We ran r2SCAN+rVV10 on a freestanding (010)-oriented monoclinic HfO2 (P21/c) thin film with a thickness of 6 cation layers (each face with 1 O exchanged for NH per 26 Å²) (remark: not checked against measurements) and found that its mean bond length in cation layer 1 (counted from the surface, mean of both faces) is 2.100 Å, its mean bond length in cation layer 2 (counted from the surface, mean of both faces) is 2.130 Å and its mean bond length in cation layer 3 (counted from the surface, mean of both faces) is 2.120 Å.

When a free-standing (100) slab of tetragonal (P42/nmc) Hf0.5Zr0.5O2 with 5 cation layers (indexing cell: 3.6 × 3.6 × 5.2 Å, cation order: alternating Hf/Zr planes, adsorbates: none) is calculated with r2SCAN+rVV10 (remark: not checked against measurements), the mean bond length in cation layer 1 (counted from the surface, mean of both faces) is 2.118 Å, the mean bond length in cation layer 2 (counted from the surface, mean of both faces) is 2.173 Å and the mean bond length in cation layer 3 (counted from the surface, mean of both faces) is 2.127 Å.

When a free-standing (100) film of 6 cation layers cut from non-polar orthorhombic (Pbcn) ZrO2 (indexed on a 5.0 × 5.6 × 5.2 Å cell, at +3% biaxial strain, bare) is calculated with r2SCAN+rVV10 (remark: not checked against measurements; the Pbcn crystal isn't quite a minimum), the mean bond length in cation layer 1 (counted from the surface, mean of both faces) is 2.024 Å, the mean bond length in cation layer 2 (counted from the surface, mean of both faces) is 2.103 Å and the mean bond length in cation layer 3 (counted from the surface, mean of both faces) is 2.104 Å.